ScCo2SiB (space group I4mm) by r²SCAN -> unscreened plasma energy of free electrons 4.98 eV, least unscreened plasma energy over polarisations 4.28 eV, lowest plasmon 8.06 eV, plasmonic quality −ε1/ε2 at 633 nm 0.17, sunlight absorbed by an opaque piece 43 %, daylight through a 10 nm film 30 %
Ca2ScPt4Ga3 (space group P-4m2) by r²SCAN -> unscreened plasma energy of free electrons 3.27 eV, least unscreened plasma energy over polarisations 2.56 eV, lowest plasmon 12.90 eV, plasmonic quality −ε1/ε2 at 633 nm 0.40, sunlight absorbed by an opaque piece 41 %, daylight through a 10 nm film 35 %
Rh5Ge3 (space group Pbam) by r²SCAN -> unscreened plasma energy of free electrons 2.55 eV, least unscreened plasma energy over polarisations 2.07 eV, lowest plasmon 20.93 eV, plasmonic quality −ε1/ε2 at 633 nm 0.00, sunlight absorbed by an opaque piece 43 %, daylight through a 10 nm film 20 %
YCoC2 (space group Amm2) by r²SCAN -> unscreened plasma energy of free electrons 2.20 eV, least unscreened plasma energy over polarisations 1.96 eV, lowest plasmon 15.72 eV, sunlight absorbed by an opaque piece 56 %, daylight through a 10 nm film 39 %, width of hyperbolic range 0.15 eV
CaPd4SnP2 (space group P4/mmm) by r²SCAN -> unscreened plasma energy of free electrons 4.78 eV, least unscreened plasma energy over polarisations 3.96 eV, lowest plasmon 13.26 eV, plasmonic quality −ε1/ε2 at 633 nm 0.55, sunlight absorbed by an opaque piece 43 %, daylight through a 10 nm film 44 %
LaAuZn (space group P6_3/mmc) by r²SCAN -> unscreened plasma energy of free electrons 4.30 eV, least unscreened plasma energy over polarisations 4.23 eV, lowest plasmon 12.34 eV, plasmonic quality −ε1/ε2 at 633 nm 1.0, sunlight absorbed by an opaque piece 33 %, daylight through a 10 nm film 39 %
Mg3Pd4Ga (space group I4/mmm) by r²SCAN -> unscreened plasma energy of free electrons 6.90 eV, least unscreened plasma energy over polarisations 6.51 eV, lowest plasmon 15.49 eV, plasmonic quality −ε1/ε2 at 633 nm 1.3, sunlight absorbed by an opaque piece 26 %, daylight through a 10 nm film 49 %
Cu2HfSi (space group Cmcm) by r²SCAN -> unscreened plasma energy of free electrons 3.54 eV, least unscreened plasma energy over polarisations 3.11 eV, lowest plasmon 17.98 eV, sunlight absorbed by an opaque piece 47 %, daylight through a 10 nm film 22 %, width of hyperbolic range 0.00 eV